Crystal & Functional & Remark & Result \\
\hline
amorphous quaternary In-W-Zn-O oxide, In:W:Zn = 3:1:2 by atom count & DFT (r2SCAN) & a learned potential made the glass; not checked against measurements & mean In–O bond length, d(In–O) 2.183 angstrom; mean W–O bond length, d(W–O) 1.921 angstrom; mean Zn–O bond length, d(Zn–O) 2.018 angstrom; mean In coordination number 5.54; mean W coordination number 5.58; mean Zn coordination number 4.26 \\
amorphous quaternary In-Ga-Zn-O oxide, In:Ga:Zn = 4:2:3 by atom count & DFT (r2SCAN) & a learned potential made the glass & mean In–O bond length, d(In–O) 2.174 angstrom; mean Ga–O bond length, d(Ga–O) 1.888 angstrom; mean Zn–O bond length, d(Zn–O) 2.007 angstrom; mean In coordination number 5.42; mean Ga coordination number 4.31; mean Zn coordination number 4.18 \\
amorphous quaternary In-Ga-Zn-O oxide, In:Ga:Zn = 5:1:3 by atom count & DFT (r2SCAN) & a learned potential made the glass & mean In–O bond length, d(In–O) 2.184 angstrom; mean Ga–O bond length, d(Ga–O) 1.882 angstrom; mean Zn–O bond length, d(Zn–O) 2.014 angstrom; mean In coordination number 5.53; mean Ga coordination number 4.27; mean Zn coordination number 4.24 \\
amorphous In-Ga-Sn-Zn oxide (In:Ga:Sn:Zn = 2:1:1:2) & DFT (r2SCAN) & a learned potential made the glass; not checked against measurements & mean In–O bond length, d(In–O) 2.197 angstrom; mean Ga–O bond length, d(Ga–O) 1.900 angstrom; mean Sn–O bond length, d(Sn–O) 2.083 angstrom; mean Zn–O bond length, d(Zn–O) 2.045 angstrom; mean In coordination number 5.68; mean Ga coordination number 4.45 \\